Computed values

## MoO2Cl2 adsorbed on bare Ni(100), coverage 1.04 per nm², reacted: split into MoO2Cl (on Ni) and Cl (on Ni), 1 Mo-Cl bond opened
rev-vdW-DF2 results
remark: the same calculation in r2SCAN+rVV10 missed its lab check; other products may be lower
reactive adsorption energy from the gas (negative if exothermic): -3.35 eV

## structurally amorphous Ni36Al24C40, melted and then quenched
r²SCAN on PBEsol geometries results
remark: some light atoms bonded to each other; not fully relaxed; a learned potential made the glass
rough share of the projected density of states at the Fermi level (on Ni): 78 %
rough share of the projected density of states at the Fermi level (on Al): 5 %
rough share of the projected density of states at the Fermi level (on C): 17 %

## unpassivated Ta(110) surface, reaction WCl4* → WCl3* + Cl* (further dissociation; following WCl5 → WCl4* + Cl*; the grafted W is bonded to four Ta of the surface), 1.23 nm² supercell
r²SCAN+rVV10 results
remark: the starting surface has a lower form
W-Cl distance at the transition state (a bond that the reaction breaks): 2.56 Å
lower bound on the transition state's imaginary frequency: 30 cm-1

## cleavage of the Si–N bond in the silicon nitride model cluster Si(NHSiH3)F2-NHSiH3 by aqueous OH⁻ in the presence of N(CH3)4⁺, extra explicit H2O: 3, etchant: 1 mol/L, preassociated, mechanism: associative
ωB97M-V/SMD//B3LYP-D4 results
remark: this method missed its lab check; in ωB97M-V/SMD it lies below a neighboring minimum, so is no barrier from that side; the vibrations don't confirm a saddle
Gibbs energy of the first transition state relative to the separated reactants (Si-O forms and H transfer, 25 °C): 23.6 kJ/mol

## cubic yttrium sesquioxide, Ge–vacancy defect pair (GeY–VO), charge -2, spin 1/2, on the Y site with 6 O at a mean 2.28 Å, about C1 symmetry, nucleus: Ge with 1 O at 1.93 Å and 1 Y at 2.94 Å, part of the defect and with the most spin
DFT-HSE06 results
remark: the isotropic part lacks core polarization
principal ⁷³Ge hyperfine value (smallest in size): -58.7 MHz
principal ⁷³Ge hyperfine value (middle in size): -62.2 MHz
principal ⁷³Ge hyperfine value (largest in size): -150 MHz

## unsupported 6-cation-layer slab model of the rutile (P42/mnm) TiO2 (110) surface, 2 × 1 lateral supercell, no passivation, Ta_Ti ×1 and N_O ×1 per 38 Å² cell, dopants in the mid-slab layers
one-shot HSE06 on r²SCAN+rVV10 orbitals and geometries results
remark: not checked against measurements
solution energy (taking up monoclinic TaON and giving off rutile TiO2): 0.639 eV per Ta

## a-In–Ga–Zn–O with cation ratio In:Ga:Zn = 1:4:1, O atom (bonded to 3 Ga and 2 Zn at 1.90 to 2.48 Å), quenched sample no. 4, free of defects
r²SCAN with semicore states results
remark: such values missed their lab check; a learned potential made the glass
quadrupole coupling C_Q of ¹⁷O: 3.06 MHz

## m-hafnium(IV) oxide, C–Sn defect pair (CO–SnHf), O site in a shell of 4 Hf, mean radius 2.20 Å, charge states 0 and -1 with net moments of 2 μB and 1 μB respectively, the 0 state being metastable
DD-r²SCAN results
remark: one charge is never the lowest (negative U); such values missed their lab check
relaxation energy (charge 0, from the geometry of charge -1): 1.02 eV
Huang Rhys factor (charge 0, from the geometry of charge -1): 28
effective phonon energy (charge 0, along the 0/-1 configuration coordinate): 30 meV
relaxation energy (charge -1, from the geometry of charge 0): 1.05 eV
Huang Rhys factor (charge -1, from the geometry of charge 0): 28
effective phonon energy (charge -1, along the 0/-1 configuration coordinate): 31 meV

## zinc-blende gallium monoarsenide [F-43m], Ga-site Ir (IrGa), net spin moment: 1 μB for charge +1, 2 μB for charge 0
r²SCAN + one-dimensional multiphonon theory with HSE06 coupling results
remark: the spin is unsure; from an extrapolated curve; other routes probably dominate; such values missed their lab check badly, and real capture can be far faster
direct multiphonon capture cross-section at 300 K (electron capture at charge +1): 1e-22 cm²
direct multiphonon capture cross-section at 300 K (hole capture at charge 0): 3e-17 cm²

## a 4-atom Mg cluster on bare MgO(100), lowest form found, unreacted with the surface
DFT-PBEsol results
remark: the same calculation in r2SCAN+rVV10 missed its lab check; a larger cell may hold a lower, longer shape
binding energy per atom against isolated adatoms (positive if bound): 0.28 eV
energy to detach one atom as an isolated adatom: 0.64 eV
energy per atom relative to the bulk metal: 0.96 eV
binding energy per atom against free atoms (positive if bound): 0.75 eV
energy to split into adsorbed clusters of 2 and 2 atoms: 0.95 eV

## ZrO2:Y (Pca2₁, 12.5% cation-site substitution, 3.12% of O sites vacant for charge balance), (001) film, -2% biaxial strain, Zr28Y4O62 SQS cell, single domain, axis 1 = long axis, axis 3 ∥ P (fluorite reference)
DFT-PBEsol results
remark: not checked against measurements; a more distorted form of the stress-free polar phase is lower; linear only in small strains
elastic constant C11: 308 GPa
elastic constant C22: 369 GPa
elastic constant C33: 398 GPa
elastic constant C23: 157 GPa
elastic constant C13: 117 GPa
elastic constant C12: 195 GPa

## diamond cubic elemental silicon [Fd-3m], Ga–Pt defect pair (GaSi–PtSi), charge -1, atom: Ga with 3 Si at 2.39 to 2.41 Å and 1 Pt at 2.49 Å, part of the defect
r²SCAN ΔSCF results
remark: such values missed their lab check, which had only other elements; the ground state's spin is unsure; one k-point can split like atoms by about 0.3 eV
initial-state part of the Ga 2p shift (relative to Ga on Si's site at charge -1): 0.29 eV

## amorphous In-Zn-O with In:Zn = 2:1, O atom (of a hydroxyl; neighbours Zn at 1.96 Å (which has 4 O), In at 2.30 Å (6 O), In at 2.30 Å (5 O); H at 0.975 Å; 0.98 Å from the defect) at interstitial H (charge +1; as a hydroxyl; nearest metals In at 2.6 Å, Zn at 2.6 Å, In at 2.7 Å, In at 2.7 Å and In at 3.0 Å)
LAK ΔSCF on r²SCAN geometries results
remark: a learned potential made the glass; includes a lasting rearrangement of the glass; without the cell's charged background, about 0.2 eV higher per unit of positive charge
core-level O 1s binding-energy shift (relative to its element's mean in the defect-free film): 2.04 eV

## reaction of H3PO4 with SiF3–OSi(OH)3 (model compound for SiO2) that cleaves the Si–O linkage in aqueous solution, 4 extra explicit H2O, [etchant] = 1 M, associative pathway
ωB97M-V/C-PCM//B3LYP-D4 results
remark: this method missed its lab check; the vibrations don't confirm a saddle
Gibbs energy barrier at 25 °C (largest rise from the reactants or any minimum reached first): 52.7 kJ/mol
log10 of the Eyring rate per bond in s⁻¹ (25 °C, 1 mol/L of etchant): 3.6

## gallium sesquioxide [C2/m], decohesion at a (100) layer of interstitial hydrogen atoms, β-gallia-type structure, axes b < c < a, β = 104°, 5.64 H per nm² or 1 per primitive cell of the plane, neutral cell, cut between atomic planes 1.83 Å apart, with O outermost on both sides, with H in the crystal before cleaving
DFT-r2SCAN results
Bader charge of H: 0.63 e
shortest H-O distance: 0.980 Å
expansion normal to the sheet: 0.41 Å

## clean InAs(110), reaction WF6 → WF5* + F* (dissociative adsorption), 1.57 nm² supercell
r²SCAN+rVV10 results
length of the new W-As bond in the product: 2.49 Å
length of the new F-In bond in the product: 1.98 Å